Computed values

## TiN/o-Hf0.5Zr0.5O2/TiN stack in short circuit ((001)-oriented Pca2_1 film, Ti-terminated (111) electrodes), 8 cation planes thick, ordered alloy, at +1% biaxial strain, rock-salt TiN strained to fit the film, abrupt single-domain model, polarization counted from cubic fluorite, planes counted from the interface that the polarization points away from
r²SCAN+rVV10 results
remark: not checked against measurements
average cation charge from Bader analysis in cation layer 1: 2.19 e
average cation charge from Bader analysis in cation layer 2: 2.67 e
average cation charge from Bader analysis in cation layer 3: 2.67 e
average cation charge from Bader analysis in cation layer 4: 2.67 e
average cation charge from Bader analysis in cation layer 5: 2.67 e
average cation charge from Bader analysis in cation layer 6: 2.67 e

## Q³ α-cristobalite SiO2(101) surface (4.9 SiOH nm⁻²), gain peak (mostly the symmetric C-H stretch of CH2 bonded to C and O) in the infrared difference spectrum (after less before, reacting groups only, field normal to the surface, 20 cm-1 line width) of the step O-HfCl3* + glycol → O-HfCl2(OCH2CH2OH)* + HCl (earlier: HfCl4 binds at O-H and loses Cl as HCl), 1.6 nm² supercell
r²SCAN+rVV10 results
remark: not checked against measurements; the product may have lower forms
increase in IIR per cell, reported as one line of the same peak amplitude: 9.6 km/mol

## added Ti atom in a-SiCN:H (H content 21 at.%), averaged over the lowest-energy site in each cell
PBEsol on r²SCAN geometries results
remark: not checked against measurements; the glass is a bond-switching model; the guest binds to a flaw of the glass in some cells; inside a band
(+4/+2) charge transition level above the VBM: -0.62 eV

## SiH2I2* → SiHI2* + H* step on Si-terminated t-WSi2(112) at a CH precoverage of 6.4 nm⁻², 1.24 nm² surface supercell
rev-vdW-DF2 results
remark: this method missed its lab check on clean surfaces' barriers; the surface itself rearranges; the layer rearranges into a higher form than its reference, and a lower one may exist; the saddle is mainly another motion than the bond's breaking
Ea from the adsorbed reactant: 0.65 eV
reverse activation barrier from the separately adsorbed products: 1.58 eV
transition-state destabilisation relative to the clean surface, both energies referenced to the gas (positive = less stable): 0.49 eV

## reaction TiCp2* + H* → Ti(Cp)* + CpH* on Si/Ti-terminated Ti5Si3(0001)
r²SCAN+rVV10//rev-vdW-DF2 results
remark: the same calculation in rev-vdW-DF2 missed its lab check; run without spin, with rev-vdW-DF2's change with spin added; the program warned about an electronic state; the saddle is only one stage's, and another may be higher; a much lower path may exist; DFT didn't follow the whole path
barrier height from the separately adsorbed reactants: 2.26 eV

## magnesium monoxide, C atom occupying an O lattice site, spin-polarized, total moment 1 μB at charge state +5 and 0 μB at charge state +4
DFT-HSE06 results
remark: it has rearranged away from the named sites; one charge is never the lowest (negative U); an unsure charge correction; such values missed their lab check
full width at half maximum of the emission band at 0 K for electron capture at charge +5: 0.86 eV

## surface reaction Hf(NH2)Br3_ads → Hf(NH2)Br2_ads + Br_ads on HfN(100), Hf/N termination
RPBE//rev-vdW-DF2 results
Ea from the adsorbed reactant: 0.86 eV

## intermediate in the aqueous cleavage of the Si-C bond of Si(OH)3-CF3 (a cluster model of a low-k film, as made or after a plasma) by acid hydrolysis with H3O⁺, 3 further explicit waters, etchant at 1 mol/L, associative path; at this point: adduct
B3LYP-D4/C-PCM results
Si–C distance to the leaving group: 2.009 angstrom

## m-hafnium(IV) oxide, Ca atom occupying a Hf lattice site neighboring a N atom occupying an O lattice site, charge 0, spin 1/2, on the O site with 3 Hf at a mean 2.08 Å, about C1 symmetry, nucleus: Hf with 7 O at 2.07 to 2.24 Å and 1 N at 2.28 Å, 2.28 Å from the atom with the most spin
DFT-HSE06 results
net unpaired spin inside the atomic Voronoi polyhedron: -0.009 electrons
p contribution to the site's PAW-sphere spin magnetisation: -0.001 electrons
d-orbital spin population in the atom's PAW sphere: -0.010 electrons

## reaction Ru(dmbd)(CO)3* → Ru(dmbd)(CO)2* + CO* on Ru(0001) precovered with 3.8 CO per nm², 1.59 nm² cell, dmbd: 2,3-dimethylbutadiene
RPBE//rev-vdW-DF2 results
remark: a ligand is bound by another atom than usual; an adsorbed state may be short-lived; the top lies below the separated reactants or products
Ea from the adsorbed reactant: -0.34 eV

## Co at the Mo(110)/β-Si3N4(0001) coincidence interface, one impurity atom per 1.05 nm², near-coincidence match of 15:2 surface cells, in-plane rotation 19.5°, misfit accommodated by straining Si3N4 3.6% and 1.5%
RPBE results
remark: the same calculation in r2SCAN missed its lab check; an idealized interface, with no sites tried inside the Si3N4; the fracture surfaces are metastable; the parted face has a broken bond, near which the guest sits; includes a transfer of charge that parted faces wouldn't have
change in Griffith work of interfacial separation per solute atom (Rice-Wang, negative if embrittling), solute on the Si3N4 fracture surface: 0.13 eV

## zinc-blende carborundum, Cu atom occupying a Si lattice site, spin-polarized, total moment 3 μB at charge state 0 and 2 μB at charge state -1
HISS results
remark: the spin is unsure; such values missed their lab check
lattice relaxation energy in charge state 0, starting from the relaxed structure of charge state -1: 0.30 eV
Huang-Rhys parameter for charge state 0, from the relaxed geometry of charge state -1: 5.5
1D effective phonon energy ħΩ, charge 0, 0/-1 CCD: 46 meV
lattice relaxation energy in charge state -1, starting from the relaxed structure of charge state 0: 0.30 eV
Huang-Rhys parameter for charge state -1, from the relaxed geometry of charge state 0: 5.2
1D effective phonon energy ħΩ, charge -1, 0/-1 CCD: 48 meV